{"compound": "Ni3V2O8", "space_group": "Cmce", "system": "Fe substituting for Ni (site 2 of 2), 1 in 6", "method": "PBEsol", "net spin magnetic moment per cell [Bohr magnetons]": 14, "maximum site-projected spin moment [Bohr magnetons]": 3.543}
{"compound": "TlCr5S8", "space_group": "#12", "system": "neutral S vacancy (V(S)) (site 2 of 4), 28 atoms per supercell", "method": "r2SCAN", "remark": "not the ground state", "mean outward displacement of first-shell atoms from the defect site [angstrom]": 0.117, "largest host-atom relaxation distance [angstrom]": 0.488}
{"compound": "Sc5In2Al", "space_group": "I4/mmm", "system": "neutral Sc vacancy (next to 2 Al, 4 In and 6 Sc), 32-atom cell, from the pure elements", "method": "PBEsol", "defect formation energy [eV]": 1.6}
{"compound": "SnTe5", "space_group": "#10", "system": "(100) face, t_film = 11.0 Å", "method": "optPBE-vdW", "average DOS within approximately ±0.2 eV of the Fermi level [states/eV per atom]": 0.714}
{"compound": "Nb3S4", "space_group": "P63/m", "system": "O substituting for S (6-fold site), 1 in 16", "method": "r2SCAN", "average DOS within approximately ±0.4 eV of the Fermi level [states/eV per atom]": 0.422}
{"compound": "Fr2TlRhF6", "space_group": "#225", "method": "PBEsol", "formation energy per atom [eV/atom]": -2.1}
{"compound": "HfZrIrCo", "space_group": "#216", "method": "HSE06", "remark": "not the ground state", "V/N [Å³ per atom]": 17}
{"compound": "Ra2TeF2", "space_group": "I4/mmm", "system": "(100) surface, 8.9 Å film", "method": "HSE06", "conduction band minimum below the vacuum level [eV]": 1.6}
{"compound": "SnAu2InBi", "space_group": "#156", "method": "PET-MAD-S 1.6 (machine-learned potential)", "formation energy per atom [eV/atom]": 0.0}
{"compound": "YNi2Al2", "space_group": "#139", "method": "PET-OMat-S (machine-learned potential)", "remark": "without LO-TO splitting", "highest phonon wavenumber at q = 0 (without LO–TO splitting) [cm^-1]": 376}
{"compound": "Ba4SeTe3", "space_group": "Pmmm", "system": "S substituting for Te (site 2 of 2), 1 in 12", "method": "HSE06", "ΔE_sub [eV]": -0.4}
{"compound": "Mg4Rh3Cu", "space_group": "I4/mmm", "system": "(100) surface, 8.7 Å film", "method": "PBEsol", "γ_surf [J/m2]": 1.5}
{"compound": "Pb3CdSSe3", "space_group": "#99", "method": "r2SCAN", "remark": "doubtful: the gap is so narrow that the bands may be crossed or inverted", "calculated energy gap [eV]": 0.1}
{"compound": "CaMgBi", "system": "(100) film, about 9 Å thick (on the ordered crystal's own axes)", "method": "PBEsol", "average DOS within approximately ±0.2 eV of the Fermi level [states/eV per atom]": 0.366}
{"compound": "TaMoSiC3", "space_group": "#156", "method": "r2SCAN", "a-axis lattice constant [angstrom]": 3.187, "cell length c [angstrom]": 8.451}
{"compound": "NaCaLaF6", "space_group": "#143", "system": "Hf on the La site (Hf(La)), 1 out of 6", "method": "r²SCAN+D3(BJ)", "remark": "doubtful: the cell isn't fully relaxed", "net spin magnetic moment per cell [Bohr magnetons]": 1, "maximum site-projected spin moment [Bohr magnetons]": 0.189}
{"compound": "TaCo2B4", "space_group": "#71", "system": "(001) face, t_film = 12.4 Å", "method": "r2SCAN", "γ_surf [J/m2]": 2.8}
{"compound": "SrMgAgAl2", "space_group": "#44", "system": "(010) face, t_film = 4.5 Å", "method": "HSE06", "average DOS within approximately ±0.2 eV of the Fermi level [states/eV per atom]": 0.524}
{"compound": "IrCo", "space_group": "#187", "system": "(11-20) face, t_film = 7.9 Å", "method": "r²SCAN+rVV10", "average DOS within approximately ±0.2 eV of the Fermi level [states/eV per atom]": 0.927, "spin polarization ratio near the Fermi energy [%]": -31.06, "maximum site-projected spin moment [Bohr magnetons]": 2.262}
{"compound": "ordered Mg0.5Cd0.5S", "space_group": "#115", "method": "PBEsol0", "bulk modulus K [GPa]": 64}
{"compound": "ordered InP0.5As0.25Sb0.25", "space_group": "#156", "system": "(11-20) face, t_film = 8.6 Å", "method": "HSE06", "calculated energy gap [eV]": 1.7}
{"compound": "ordered In0.4Ga0.4Al0.2N", "space_group": "#119", "system": "neutral H interstitial defect (H(i)), 50 atoms per supercell", "method": "HSE06", "calculated max. energy gap near EF [eV]": 1.784, "calculated HOMO-LUMO gap [eV]": 0.000}
{"compound": "WTi3O8", "space_group": "P2/m", "system": "neutral W-on-Ti antisite (site 1 of 2), 24-atom cell", "method": "HSE06", "remark": "doubtful: the cells may differ in a second way, such as a distortion that only some of them made, so their differences needn't come from the stated change", "average DOS within approximately ±0.4 eV of the Fermi level [states/eV per atom]": 0.236}
{"compound": "IrNiO4", "space_group": "#109", "system": "S on the O site (S(O)) (next to 2 Ir and 1 Ni), 1 out of 16", "method": "r2SCAN", "average DOS within approximately ±0.4 eV of the Fermi level [states/eV per atom]": 0.435, "spin polarization ratio near the Fermi energy [%]": 15.13, "net spin magnetic moment per cell [Bohr magnetons]": 4.672, "maximum site-projected spin moment [Bohr magnetons]": 1.353}